{"formula": "deposition of MoSi2(s) from MoF5(g) and 13/4 SiH3Cl(g), releasing 5/4 SiF4(g), 13/4 H2(g) and 13/4 HCl(g)", "xc": "CCSD(T) with measured sublimation enthalpies and rev-vdW-DF2's formation energy of the solid", "reaction enthalpy at 298 K [eV]": -7.52}
{"formula": "H at the coincidence interface of Rh(111) with Al-terminated α-Al2O3(0001)", "case": "most stable site, one solute atom per 0.75 nm², matched at 3:1 surface cells, rotated by 30°, Al2O3 strained by -2.2% and -2.2%", "xc": "r2SCAN", "remark": "an idealized interface, with no sites tried inside the Al2O3; the host has moments that may be an artifact", "shortest H-Rh distance from the solute [Å]": 1.85, "Voronoi volume of the H solute [Å³]": 7.4}
{"formula": "HfO2/SiO2/Si(001)", "case": "Si atom (bonded to 1 H at 1.73 Å and 4 Si at 2.33 to 2.52 Å; bonded to the added H; 7.4 Å into the Si from the Si/SiO2 interface at the channel's upper face) at interstitial H (charge -1; 7.4 Å into the Si from the Si/SiO2 interface at the channel's lower face) in a stack", "xc": "PBEsol ΔSCF on HSE06 geometries", "remark": "atoms' shifts narrowly missed their lab check; one small model of the interface; the frozen core made Si's shifts 12% too large in test molecules", "core-level Si 2p binding-energy shift (relative to the mean line inside the Si without the defect) [eV]": -0.38, "initial-state part of the Si 2p shift (relative to the mean line inside the Si without the defect) [eV]": -0.39, "final-state (screening) part of the Si 2p shift (relative to the mean line inside the Si without the defect) [eV]": 0.01}
{"formula": "pristine CoSi2(111) terminated by a complete Si–Co–Si triple layer", "case": "surface Si atom (bonded to 3 Co and 3 Si, and to C of the adsorbate; level with the adsorbate-free surface's top heavy atom) beside intact adsorbed acetylacetone (enol), coverage 0.91 per nm²", "xc": "r²SCAN+rVV10", "shortest bond length Si-Co [Å]": 2.25, "longest bond length Si-Co [Å]": 2.33, "shortest bond length Si-Si [Å]": 2.54, "longest bond length Si-Si [Å]": 2.60, "bond length Si-C (to the adsorbate) [Å]": 2.11}
{"formula": "OSG network (SiCOH) of composition Si30C10O55H30 with a third as many CH3 groups as silicon atoms", "case": "reaction Si-O + H2O → Si-OH + H-O of one molecule with one Si-O bond, lowest found in a search over such bonds", "xc": "r²SCAN on r²SCAN+rVV10 geometries", "remark": "the same calculation in r2SCAN+rVV10 missed its lab check on reaction energies; the glass is a bond-switching model", "reaction energy (from the free gas and the empty glass, negative if favourable) [eV]": -0.64}
{"formula": "an isolated pair of neutral Ru and W atoms", "case": "lowest electronic state found, relative to the separate atoms", "xc": "scalar-relativistic ωB97M-V", "remark": "not checked against measurements; lacks spin-orbit coupling, which matters here", "interaction energy (1.1 Å apart) [eV]": 130.4, "interaction energy (1.2 Å apart) [eV]": 76.75, "interaction energy (1.3 Å apart) [eV]": 43.71, "interaction energy (1.4 Å apart) [eV]": 23.55, "interaction energy (1.5 Å apart) [eV]": 11.44, "interaction energy (1.6 Å apart) [eV]": 4.376}
{"formula": "alpha-cristobalite SiO2 (101) surface, single silanol coverage 4.9 /nm²", "case": "reaction O-SiH2(NEt2)* + H2O → O-SiH2(OH)* + HNEt2 (co-reactant's ligand exchange; following O-H* + SiH2(NEt2)2 → O-SiH2(NEt2)* + HNEt2; the grafted Si is bonded to one O of the surface), 1.63 nm² cell", "xc": "ωB97M-V//r²SCAN+rVV10 with a CCSD(T) cluster correction", "remark": "r2SCAN+rVV10 missed its lab check on barriers; the saddle covers only part of the step", "activation barrier (from the adsorbed state) [eV]": 0.66, "transition-state energy (relative to the separated reactants) [eV]": 0.02, "reverse barrier (from the adsorbed products) [eV]": 1.11, "overall barrier (largest rise from any state to a later one, desorption included) [eV]": 0.85}
{"formula": "sinoite (disilicon dinitride oxide)", "case": "V_O-B_Si associate, charge 0, spin 1/2, about C1 symmetry, nucleus: O with 2 Si at 1.62 Å, 3.71 Å from the atom with the most spin", "xc": "r²SCAN on HSE06 geometries", "remark": "in a test radical the isotropic part was over 25% off the all-electron value", "isotropic ¹⁷O hyperfine coupling a [MHz]": -5.20, "axial ¹⁷O hyperfine coupling b (A∥ = a + 2b) [MHz]": -0.41}
{"formula": "neutral Mg atom interacting with a second neutral Mg atom in vacuum", "case": "lowest electronic state found, classical scattering by the repulsive part of the potential, by centre-of-mass energy", "xc": "scalar-relativistic Hartree-Fock", "remark": "not checked against measurements", "momentum-transfer cross section (at 100 eV) [Å²]": 2.40, "momentum-transfer cross section (at 300 eV) [Å²]": 1.34, "momentum-transfer cross section (at 1000 eV) [Å²]": 0.536, "momentum-transfer cross section (at 3000 eV) [Å²]": 0.212}
{"formula": "gaseous MoO2(SiF3)F", "xc": "ωB97X-D3(BJ)", "remark": "a species has a lower, rearranged form", "dipole moment [D]": 1.23}
{"formula": "Er-substituted polar orthorhombic HfO2 with Er on 6.25% of cation sites and 1.56% of the O sites vacant to compensate it", "case": "(111) film at 0% biaxial strain, one quasi-random Hf30Er2O63 cell", "xc": "r²SCAN+rVV10", "remark": "not checked against measurements", "mean static permittivity (at fixed strain)": 20.9, "static permittivity normal to the film (at fixed strain)": 20.7, "mean optical permittivity": 4.67, "static permittivity along the long axis a (at fixed strain)": 18.6, "static permittivity along b (at fixed strain)": 22.3, "static permittivity along the polar axis c (at fixed strain)": 22.0}
{"formula": "ScGe2 (scandium digermanide)", "sg": "Cmcm, orthorhombic", "case": "r2SCAN structure, axes c < a < b", "xc": "LAK", "ballistic conductance per area (across the (111) plane) [×10¹⁵ S/m²]": 0.620}
{"formula": "Pbcn Hf0.5Zr0.5O2 (101) slab in vacuum (8 cation layers)", "case": "indexed on a 4.9 × 5.7 × 5.2 Å cell, Hf and Zr in alternate planes, bare", "xc": "r²SCAN+rVV10", "remark": "not checked against measurements; it may have no barrier to the lower form; only metastable", "effective coordination number in cation layer 1 (counted from the face with the higher vacuum level)": 5.1, "effective coordination number in cation layer 2 (counted from the face with the higher vacuum level)": 5.5, "effective coordination number in cation layer 3 (counted from the face with the higher vacuum level)": 5.7, "effective coordination number in cation layer 4 (counted from the face with the higher vacuum level)": 5.8, "effective coordination number in cation layer 5 (counted from the face with the higher vacuum level)": 5.7, "effective coordination number in cation layer 6 (counted from the face with the higher vacuum level)": 5.6}
{"formula": "Ag", "sg": "Fm-3m", "case": "Ti on Ag's site at the intrinsic stacking fault on (111)", "xc": "r2SCAN", "remark": "not checked against measurements", "segregation energy (on the site nearest the fault plane, negative if bound) [eV]": 0.050, "segregation energy (on the lowest site near the fault, negative if bound) [eV]": 0.005}
{"formula": "CCHC adsorbed on Rh(111) precovered with 4.0 C per nm²", "case": "1.01 nm² cell", "xc": "RPBE//rev-vdW-DF2", "remark": "the same calculation in rev-vdW-DF2 missed its lab check on clean surfaces; the layer rearranges into a higher form than its reference, and a lower one may exist", "formation energy (against CH4(g) and H2(g)) [eV]": 5.42, "change in adsorption energy from the clean surface (positive if weaker) [eV]": 0.52}
{"formula": "one Cd atom on a perfect, vacancy-free 1T-SnS2 ML sheet (freestanding)", "xc": "r²SCAN+rVV10", "remark": "this method missed its lab check", "binding energy (at its deepest site, against the free atom, positive if bound) [eV]": 1.35, "energy relative to the free atom (at the transition state for passing through) [eV]": 2.03, "energy relative to bulk Cd (at its deepest site) [eV]": -0.02, "energy relative to bulk Cd (at the transition state for passing through) [eV]": 3.36}